| Formula | Symmetry | Functional | K0 [GPa] |
|---|---|---|---|
| BaCu2In | R-3m, #166 | PET-OMat-S (machine-learned potential) | 44 |
| Pd5Pt | P-6m2, #187 | PET-OMAD-S (machine-learned potential) | 209 |
| Zr12Ir2TeSe3 | P-6 | PET-OMat-S (machine-learned potential) | 113 |
| NOV16 | Cmmm, #65 | HSE06 | 229 |
| AlCo2Mo | Fm-3m, #225 | EAM (force field) | 137 |
| Bi2O2S3Sr2 | C2/m, #12 | MACE-MPA-0 (machine-learned potential) | 36 |
| SrZrSb2O8 | Cmmm | PBEsol | 161 |
| La3O6ScY2 | C2/m, #12 | MACE-MPA-0 (machine-learned potential) | 97 |
| Cd3S2Se3Zn2 | Cm, #8 | Stillinger-Weber (force field) | 65 |
| NbPd2Si2W | P2_1/m, #11 | SevenNet-0 (machine-learned potential) | 202 |
| CrMn4Nb5 | P4/mmm, #123 | PBEsol | 234 |
| SrLaCu2Ga12 | I4/mmm | SevenNet-l3i5 (machine-learned potential) | 64 |
| ScNiPt3Au | R3m | MACE-MPA-0 (machine-learned potential) | 165 |
| Al2Ga2LaY | P-3m1, #164 | PBEsol | 70 |
| AlHfRh | Pnma, #62 | PBEsol | 161 |
| Co2Ni | I4/mmm, #139 | MEAM (force field) | 200 |